Simulation summary

orthorhombic Tb₃ZrS₆ (Pnnm, #58) was studied in r2SCAN+rVV10, where its theoretical density equals 6.05 g/cm^3, its signed distance to the hull of all other phases (positive above) equals 15 meV atom⁻¹ and its total density of states (TDOS) at E_F equals 0.25 per eV per atom.
Within r²SCAN, tetragonal Ru₄Si₃ (I4/mmm, #139) is found to have a theoretical density of 9.22 g/cm^3, a signed distance to the hull of all other phases (positive above) of 28 meV atom⁻¹, a cohesive energy E_c of 6.14 eV atom⁻¹ and a total density of states (TDOS) at E_F of 0.57 per eV per atom.
Measurements on BN (cubic, F-43m) find a cohesive energy of 309 kcal/mol (four-coordinate structure). Measurements on BN (phase not stated) find a density of 2.27 g/cm³ (ceramic). Within r²SCAN, BN (Pm) is found to have a theoretical density of 2.17 g/cm^3, a signed distance to the hull of all other phases (positive above) of 45 meV atom⁻¹ and a cohesive energy E_c of 6.82 eV atom⁻¹.
KBa2SrTi2Ta2O12 (P63/mmc) was studied in r²SCAN, where its theoretical density equals 6.61 g/cm^3, its signed distance to the hull of all other phases (positive above) equals 22 meV atom⁻¹ and its cohesive energy E_c equals 6.55 eV atom⁻¹.
Within r2SCAN+rVV10, NOF3 (P-3m1) is found to have a theoretical density of 2.14 g/cm^3, a signed distance to the hull of all other phases (positive above) of 11 meV atom⁻¹ and a cohesive energy E_c of 2.65 eV atom⁻¹.
Within r2SCAN+D4, orthorhombic TiTa₂B₃ (Cmcm, #63) is found to have a theoretical density of 11.21 g/cm^3, a signed distance to the hull of all other phases (positive above) of -7 meV atom⁻¹ and a total density of states (TDOS) at E_F of 0.27 per eV per atom.
Within r²SCAN, tetragonal Bi₂GaO₆ (P4₂/mnm, #136) is found to have a theoretical density of 8.33 g/cm^3, a signed distance to the hull of all other phases (positive above) of 95 meV atom⁻¹, a cohesive energy E_c of 3.94 eV atom⁻¹ and a total density of states (TDOS) at E_F of 0.27 per eV per atom.
Within r²SCAN, orthorhombic La₃Ti₂Ge₂Si₂N₁₁ (Pba2, #32) is found to have a theoretical density of 5.12 g/cm^3 and a cohesive energy E_c of 5.82 eV atom⁻¹.
orthorhombic HfSnO₄ (Cmmm, #65) was studied in r²SCAN, where its theoretical density equals 8.09 g/cm^3, its signed distance to the hull of all other phases (positive above) equals 26 meV atom⁻¹ and its cohesive energy E_c equals 6.31 eV atom⁻¹.
orthorhombic ordered PbTe₀.₅S₀.₅ (Pmn2₁, #31) was studied in r²SCAN, where its theoretical density equals 7.54 g/cm^3, its signed distance to the hull of all other phases (positive above) equals 46 meV atom⁻¹ and its cohesive energy E_c equals 3.25 eV atom⁻¹.
Within r2SCAN+rVV10, trigonal KNaPd₃PtSe₆ (P3m1, #156) is found to have a theoretical density of 6.11 g/cm^3, a signed distance to the hull of all other phases (positive above) of 15 meV atom⁻¹ and a cohesive energy E_c of 3.78 eV atom⁻¹.
Within r²SCAN, tetragonal RuZn₅ (I4, #79) (spin-restricted) is found to have a theoretical density of 8.10 g/cm^3, a cohesive energy E_c of 2.41 eV atom⁻¹ and a total density of states (TDOS) at E_F of 0.427 per eV per atom.
Within r2SCAN+rVV10, cubic Cs₂MgCdBr₆ (Fm-3m, #225) is found to have a theoretical density of 4.60 g/cm^3, a signed distance to the hull of all other phases (positive above) of 26 meV atom⁻¹ and a cohesive energy E_c of 3.04 eV atom⁻¹.
Within r²SCAN, orthorhombic FeCo₃Ni₄ (Amm2, #38) is found to have a theoretical density of 9.04 g/cm^3, a signed distance to the hull of all other phases (positive above) of 14 meV atom⁻¹, a cohesive energy E_c of 4.74 eV atom⁻¹ and a total density of states (TDOS) at E_F of 0.39 per eV per atom.
monoclinic RbK₃Hg₄Sb₄Te₁₀Se₂ (Pm, #6) was studied in r²SCAN, where its theoretical density equals 5.31 g/cm^3, its signed distance to the hull of all other phases (positive above) equals 21 meV atom⁻¹ and its cohesive energy E_c equals 2.29 eV atom⁻¹.
monoclinic Zn₆Se₇ (C2/c, #15) was studied in r2SCAN+rVV10, where its theoretical density equals 5.26 g/cm^3, its signed distance to the hull of all other phases (positive above) equals 48 meV atom⁻¹ and its cohesive energy E_c equals 2.95 eV atom⁻¹.
tetragonal GaGe₂Si₄As (I-42m, #121) was studied in r²SCAN, where its theoretical density equals 3.90 g/cm^3, its signed distance to the hull of all other phases (positive above) equals 120 meV atom⁻¹ and its cohesive energy E_c equals 4.01 eV atom⁻¹.
cubic CsHgBr₃ (Pm-3m, #221) was studied in r2SCAN+rVV10, where its theoretical density equals 5.57 g/cm^3, its signed distance to the hull of all other phases (positive above) equals 15 meV atom⁻¹, its cohesive energy E_c equals 2.36 eV atom⁻¹ and its total density of states (TDOS) at E_F equals 0.14 per eV per atom.
hexagonal ScVN₂ (P6₃/mmc, #194) was studied in r²SCAN, where its theoretical density equals 5.31 g/cm^3 and its cohesive energy E_c equals 6.27 eV atom⁻¹.
trigonal NaLu₆Bi₂MgTe₆ (P3m1, #156) was studied in r²SCAN, where its theoretical density equals 8.03 g/cm^3, its signed distance to the hull of all other phases (positive above) equals 56 meV atom⁻¹, its cohesive energy E_c equals 4.14 eV atom⁻¹ and its total density of states (TDOS) at E_F equals 0.30 per eV per atom.
Within r²SCAN, tetragonal Sr₇Ca₄W₂Re₂O₂₄ (I4₁/a, #88) is found to have a theoretical density of 5.88 g/cm^3, a signed distance to the hull of all other phases (positive above) of 30 meV atom⁻¹ and a cohesive energy E_c of 5.93 eV atom⁻¹.
Within r²SCAN, hexagonal Ti₄GeN₃ (P6₃/mmc, #194) is found to have a theoretical density of 5.73 g/cm^3, a signed distance to the hull of all other phases (positive above) of 10 meV atom⁻¹, a cohesive energy E_c of 6.24 eV atom⁻¹ and a total density of states (TDOS) at E_F of 0.45 per eV per atom.
orthorhombic AlSi₄C₄N (Pmn2₁, #31) was studied in r²SCAN, where its theoretical density equals 3.23 g/cm^3 and its cohesive energy E_c equals 6.29 eV atom⁻¹.
Bi2FeNb3O12 (Pc) was studied in r2SCAN+U, where its theoretical density equals 6.88 g/cm^3.